H_i near the amorphous-SiO2/β-Ga2O3(010) heterointerface, on the a-SiO2 side, 1.6 Å from interface 2, bonds: 1 O at charge +1, 1 Ga at charge -1
functional: hybrid DFT (HSE06)
remark: one site in one model; the H stays a proton, with its electrons on the stack's own atoms; this method missed its lab check
a_iso (69Ga, atom with the most spin, q = 0): 3278.5 MHz

interstitial Ga near the interface of amorphous HfO2 on amorphous InGaZn4O7, 0.1 Å into the amorphous HfO2 from interface 2, bonded to 5 O at charge +3, bonded to 5 O at charge +1
functional: hybrid DFT (HSE06)
remark: one site in one model; this method missed its lab check
a_iso (69Ga, atom with the most spin, q = +2): 2947.4 MHz